DFT results

Compound	Space group	Case	Method	Remark	Result
Ta2N (tantalum heminitride)	P-3m1	self-supporting film (orientation (0001), thickness 0.98 nm), slab of 6 atomic planes cleaved to leave Ta 1.26 Å above the underlying N plane on each face, conduction along [1-100] at 300 K	PBEsol + non-self-consistent spin-orbit coupling on rescaled r2SCAN geometries	not checked against measurements	ballistic Landauer conductance per width 7.82 G₀/nm; ballistic Landauer conductance per cross-sectional area G/A 0.621 ×10¹⁵ S/m²; ballistic G/A as a fraction of the bulk value 0.942; conductivity ratio σ/σ_bulk assuming equal, constant relaxation times 0.729
ScAl	Pm-3m	self-supporting film (orientation (110), thickness 1.43 nm), at 300 K, for charge transport in the [1-10] direction in a slab of 6 atomic planes	r²SCAN	not checked against measurements	ballistic conductance per unit width at E − EF = -0.2 eV 6.90 G₀/nm; ballistic conductance per unit width at E − EF = -0.1 eV 6.57 G₀/nm; ballistic conductance per unit width at E − EF = +0.1 eV 7.19 G₀/nm; ballistic conductance per unit width at E − EF = +0.2 eV 7.89 G₀/nm
Re (rhenium)	P63/mmc	self-supporting film (orientation (0001), thickness 1.78 nm), at 300 K, for charge transport in the [1-100] direction in a slab of 8 atomic planes	r²SCAN	not checked against measurements	ballistic Landauer conductance per width 23.4 G₀/nm; ballistic Landauer conductance per cross-sectional area G/A 1.02 ×10¹⁵ S/m²; ballistic G/A as a fraction of the bulk value 0.913; conductivity ratio σ/σ_bulk assuming equal, constant relaxation times 0.982
Pt2Al3	P-3m1	free-standing 0.44 nm thick (10-10) film, 4 atomic layers, both faces Al-terminated, 300 K, current along [0001]	PBEsol + non-self-consistent spin-orbit coupling on rescaled r2SCAN geometries	not checked against measurements; very sensitive to the Fermi level	ballistic Landauer conductance per width 0.657 G₀/nm; ballistic Landauer conductance per cross-sectional area G/A 0.117 ×10¹⁵ S/m²; ballistic G/A as a fraction of the bulk value 0.383; conductivity ratio σ/σ_bulk assuming equal, constant relaxation times 0.203
IrSi (iridium monosilicide)	Pnma	self-supporting film (orientation (001), thickness 3.14 nm), slab of 40 atomic planes cleaved to leave Si 0.89 Å above the underlying Ir plane on each face, conduction along [100] at 300 K	RPBE on rescaled r2SCAN geometries	not checked against measurements	ballistic Landauer conductance per width 5.97 G₀/nm; ballistic Landauer conductance per cross-sectional area G/A 0.146 ×10¹⁵ S/m²; ballistic G/A as a fraction of the bulk value 0.739; conductivity ratio σ/σ_bulk assuming equal, constant relaxation times 0.462
NiSi	Pnma	free-standing 1.28 nm thick (100) film, 20 atomic layers, both faces Si-terminated and cut 0.87 Å above the next Ni layer, with 5.4 N atoms/nm² adsorbed in an ordered layer on the top face, 300 K, current along [001]	RPBE on rescaled r2SCAN geometries	not checked against measurements; partly reconstructed from the ideal cut; functionals differ widely on its moments	ballistic Landauer conductance per width 5.03 G₀/nm; ballistic Landauer conductance per cross-sectional area G/A 0.300 ×10¹⁵ S/m²; ballistic G/A as a fraction of the bulk value 0.612; conductivity ratio σ/σ_bulk assuming equal, constant relaxation times 0.277; ballistic conductance normalized to the clean-film value in the same crystallographic direction 0.820
TaP (tantalum monophosphide)	I41md	self-supporting film (orientation (100), thickness 1.83 nm), at 300 K, for charge transport in the [001] direction in a slab of 11 atomic planes	PBEsol + non-self-consistent spin-orbit coupling on rescaled r2SCAN geometries	not checked against measurements; functionals differ widely on its moments	ballistic Landauer conductance per width 1.77 G₀/nm; ballistic Landauer conductance per cross-sectional area G/A 0.0755 ×10¹⁵ S/m²; ballistic G/A as a fraction of the bulk value 3.98; conductivity ratio σ/σ_bulk assuming equal, constant relaxation times 2.03
MoP	P-6m2	free-standing 0.65 nm thick (11-20) film, 4 atomic layers, with 5.6 O atoms/nm² adsorbed in an ordered layer on the top face, 300 K, current along [0001]	r²SCAN	not checked against measurements; a lower magnetic state may have been missed; magnetic here, unlike the bulk, perhaps spuriously; functionals differ widely on its moments; very sensitive to the Fermi level; another spin state competes	ballistic Landauer conductance per width 3.36 G₀/nm; ballistic Landauer conductance per cross-sectional area G/A 0.402 ×10¹⁵ S/m²; ballistic G/A as a fraction of the bulk value 0.547; conductivity ratio σ/σ_bulk assuming equal, constant relaxation times 0.362; percentage of ballistic conductance carried by majority-spin electrons 36 %; ballistic conductance normalized to the clean-film value in the same crystallographic direction 0.690